* As at the Σ7 (321)[-111] symmetric tilt grain boundary in bcc Mo, one solute atom per 0.93 nm²: GGA-PBEsol (remark: the same calculation in r2SCAN missed its lab check) E_seg,min (from a bulk Mo substitutional site, negative if bound) -1.14 eV
* Pt at the Mo(110)/β-Si3N4(0001) coincidence interface, A = 1.05 nm² per solute, coincidence lattice of 15:2 surface meshes, azimuthal rotation 19.5°, Si3N4 strained by 3.6% and 1.5%: r²SCAN (remark: not checked against measurements; an idealized interface, with no sites tried inside the Si3N4) E_seg,min (from a bulk Mo substitutional site, negative if bound) -1.98 eV
* Y at the Mo(110)/TiN(001) coincidence interface, A = 0.84 nm² per solute, coincidence lattice of 12:10 surface meshes, azimuthal rotation 26.2°, TiN strained by -1.9% and -4.1%: RPBE (remark: not checked against measurements; an idealized interface, with no sites tried inside the TiN) E_seg,min (from a bulk Mo substitutional site, negative if bound) -1.61 eV
* interfacial Fe in the Mo(110)/SiO2(0001) coincidence interface (crystalline SiO2, α-quartz structure, O-terminated), substituting for Mo 0.8 Å from the interface plane, one solute atom per 1.19 nm², matched at 17:6 surface cells, rotated by 4.7°, SiO2 strained by -0.9% and -4.3%: r²SCAN (remark: not checked against measurements; an idealized interface, with no sites tried inside the SiO2; the partner has distorted) energy change on moving the solute from a substitutional site in bulk Mo to the segregation site -0.26 eV
* Nb solute at the Mo(110)∥BLG coincidence-lattice interface, most open Mo lattice site, one substitutional solute per 1.12 nm² of interface, 16:22 surface-cell coincidence, 6.2° rotation between lattices, graphene strain -0.1% / -2.6%: r2SCAN+rVV10 (remark: not checked against measurements; an idealized interface, with no sites tried inside the graphene) energy change on moving the solute from a substitutional site in bulk Mo to the segregation site -0.57 eV